- orthorhombic In₈P₇As [No. 47], neutral P vacancy (site 3 of 4), 32-atom cell, from the pure elements: LDA (remark: doubtful: it includes the strain energy of another functional's geometry) ΔEf 0.11 eV
- In4GaP5 [I-4], (100) surface, 13.7 Å film: r²SCAN+D3(BJ)-ATM (remark: doubtful: it includes the strain energy of another functional's geometry) E_surf 1.19 J m-2
- BaSc2S3 [P-3m1]: LDA (remark: doubtful: it includes the strain energy of another functional's geometry) formation enthalpy -2.10 eV per atom
- SnGe2N4 [Fd-3m], neutral Ge vacancy, 28-atom cell, from the pure elements: MACE-MPA-0 (machine-learned potential) ΔEf 6.51 eV